Calculated properties

## an O vacancy near the interface of GeO2 on Ge(001), 0.9 Å into the amorphous GeO2 from interface 2, at a site bonded to 2 Ge
HSE06 results
remark: one site in one model; one charge is only metastable; this method missed its lab check; includes rebonding
vertical level above valence band of Ge (charge +1 to 0): 0.31 eV
relaxation energy after the vertical transition (charge +1 to 0): 2.03 eV
mass-weighted displacement ΔQ between the charge states (+1/0): 15.2 amu^½ Å